At the r2SCAN level, a Zn atom (bonded to 4 O at 1.93 to 2.03 Å) in low-density amorphous structure of InGaZnO4 at 5.24 grams per cubic centimetre (melt-quench model no. 8, without defects) (remark: such values missed their lab check; a learned potential made the glass) shows a ⁶⁷Zn quadrupolar coupling constant C_Q of 15.9 MHz and an asymmetry parameter of the nuclear quadrupole interaction of 0.43.